Calculated properties

tetragonal Li4PaS5 in I4/m / HSE / computed gap of one spin 3.32 eV
monoclinic Na3Cd2PdO6 in C2/m / HSE / computed gap of one spin 3.35 eV
Eu3Ta2N6 in I4/mmm / HSE / computed gap of one spin 0.94 eV
Nb2(PO4)3 in C2/c / HSE / computed gap of one spin 5.21 eV
rhombohedral Mn3CrSe6 in R-3 / HSE / computed gap of one spin 2.17 eV
cubic BaSrCaFeO6 in F-43m / HSE / computed gap of one spin 3.19 eV
CuPtCrO6 in P-31c / HSE / computed gap of one spin 4.05 eV
orthorhombic KPu2O7 in Cmmm / HSE / computed gap of one spin 3.21 eV